Simulation summary

Formula, Space group, Functional, Result
GeNF, Cmc2_1, r²SCAN+rVV10, mean net atomic charge of Ge from Bader analysis 2.34 e; mean net atomic charge of N from Bader analysis -1.61 e; mean net atomic charge of F from Bader analysis -0.73 e
Sr5InAl8, R-3m, r2SCAN, mean net atomic charge of Sr from Bader analysis 1.25 e; mean net atomic charge of In from Bader analysis -1.02 e; mean net atomic charge of Al from Bader analysis -0.65 e
C12H32Er2O22, P-1, r²SCAN+rVV10, mean net atomic charge of Er from Bader analysis 2.30 e; mean net atomic charge of H from Bader analysis 0.42 e; mean net atomic charge of C from Bader analysis 0.83 e; mean net atomic charge of O from Bader analysis -1.28 e
GdYI6, C2, r²SCAN+rVV10, mean net atomic charge of Gd from Bader analysis 1.88 e; mean net atomic charge of Y from Bader analysis 1.97 e; mean net atomic charge of I from Bader analysis -0.64 e
Zr3Ir2CuZn2Al, Amm2, r2SCAN, mean net atomic charge of Zr from Bader analysis 1.66 e; mean net atomic charge of Ir from Bader analysis -2.29 e; mean net atomic charge of Cu from Bader analysis -1.36 e; mean net atomic charge of Zn from Bader analysis -0.18 e; mean net atomic charge of Al from Bader analysis 1.31 e
BaNdFe2O5, P4/mmm, r²SCAN+U, mean net atomic charge of Ba from Bader analysis 1.57 e; mean net atomic charge of Nd from Bader analysis 2.17 e; mean net atomic charge of Fe from Bader analysis 1.59 e; mean net atomic charge of O from Bader analysis -1.38 e
YSc2RhGa3Ge2, Amm2, r2SCAN, mean net atomic charge of Y from Bader analysis 1.60 e; mean net atomic charge of Sc from Bader analysis 1.53 e; mean net atomic charge of Rh from Bader analysis -1.39 e; mean net atomic charge of Ga from Bader analysis -0.06 e; mean net atomic charge of Ge from Bader analysis -1.53 e
Cs2PbCuF6, I4/mmm, r²SCAN+U, mean net atomic charge of Cs from Bader analysis 0.91 e; mean net atomic charge of Pb from Bader analysis 1.58 e; mean net atomic charge of Cu from Bader analysis 1.43 e; mean net atomic charge of F from Bader analysis -0.81 e
Mg2Co3Si, R-3m, r2SCAN, mean net atomic charge of Mg from Bader analysis 1.59 e; mean net atomic charge of Co from Bader analysis -0.84 e; mean net atomic charge of Si from Bader analysis -0.68 e
ScTiAs, I4/mmm, r2SCAN, mean net atomic charge of Sc from Bader analysis 1.45 e; mean net atomic charge of Ti from Bader analysis 0.63 e; mean net atomic charge of As from Bader analysis -2.08 e
ZrTaIr2, Pmma, r2SCAN, mean net atomic charge of Zr from Bader analysis 1.58 e; mean net atomic charge of Ta from Bader analysis 1.50 e; mean net atomic charge of Ir from Bader analysis -1.54 e
NaAc(CN2)2, I422, r2SCAN, mean net atomic charge of Na from Bader analysis 0.88 e; mean net atomic charge of Ac from Bader analysis 2.28 e; mean net atomic charge of C from Bader analysis 1.70 e; mean net atomic charge of N from Bader analysis -1.64 e
Mg3AuSn, Pmma, r2SCAN, mean net atomic charge of Mg from Bader analysis 1.49 e; mean net atomic charge of Au from Bader analysis -2.69 e; mean net atomic charge of Sn from Bader analysis -1.79 e
Pt5In3, Cmmm, r2SCAN, mean net atomic charge of Pt from Bader analysis -0.59 e; mean net atomic charge of In from Bader analysis 0.99 e
C9H7N3, P-1, r²SCAN+rVV10, mean net atomic charge of C from Bader analysis 0.36 e; mean net atomic charge of H from Bader analysis 0.10 e; mean net atomic charge of N from Bader analysis -1.30 e
Y3In3HfSe8, R-3m, r²SCAN+rVV10, mean net atomic charge of Y from Bader analysis 1.93 e; mean net atomic charge of In from Bader analysis 0.68 e; mean net atomic charge of Hf from Bader analysis 2.10 e; mean net atomic charge of Se from Bader analysis -1.24 e
Sc3Ir7Si4, C2/m, r2SCAN, mean net atomic charge of Sc from Bader analysis 1.69 e; mean net atomic charge of Ir from Bader analysis -1.38 e; mean net atomic charge of Si from Bader analysis 1.15 e
KZn(O2)Cl3, P2_1/c, r²SCAN+rVV10, mean net atomic charge of K from Bader analysis 0.87 e; mean net atomic charge of Zn from Bader analysis 1.16 e; mean net atomic charge of Cl from Bader analysis -0.67 e; mean net atomic charge of O from Bader analysis -0.01 e
ZnIn2S4, P63mc, r²SCAN+rVV10, mean net atomic charge of Zn from Bader analysis 0.96 e; mean net atomic charge of In from Bader analysis 1.38 e; mean net atomic charge of S from Bader analysis -0.93 e
CrNi9Ge2, P4/mmm, r2SCAN, mean net atomic charge of Cr from Bader analysis 0.87 e; mean net atomic charge of Ni from Bader analysis -0.14 e; mean net atomic charge of Ge from Bader analysis 0.20 e
BaRhZn2, R3m, r2SCAN, mean net atomic charge of Ba from Bader analysis 1.18 e; mean net atomic charge of Rh from Bader analysis -1.09 e; mean net atomic charge of Zn from Bader analysis -0.05 e
Tl3US4, Cmmm, r²SCAN+rVV10, mean net atomic charge of Tl from Bader analysis 0.61 e; mean net atomic charge of U from Bader analysis 2.12 e; mean net atomic charge of S from Bader analysis -0.99 e
CrFe2AlB4, Pmmm, r2SCAN, mean net atomic charge of Cr from Bader analysis 1.10 e; mean net atomic charge of Fe from Bader analysis -0.10 e; mean net atomic charge of Al from Bader analysis 1.87 e; mean net atomic charge of B from Bader analysis -0.69 e
TaAlSi, Fdd2, r2SCAN, mean net atomic charge of Ta from Bader analysis 0.20 e; mean net atomic charge of Al from Bader analysis 1.12 e; mean net atomic charge of Si from Bader analysis -1.33 e